Simulation summary

[RPBE at r2SCAN's lattice] calcium fluoride (Fm3̄m), Y–H defect pair (Y_{Ca}–Hᵢ), C_4v-symmetric defect with net charge 0: bond length r(H–Y) in the defect centre = 2.200 angstrom